Calculated properties

1. NF3 adsorbed on Ru(0001), with a full layer of H in fcc hollows, coverage 0.99 per nm², intact: r2SCAN+rVV10 d_min(F_ads···Ru_surf), nonbonded 3.64 Å, largest Δd(F-N) on adsorption 0.002 Å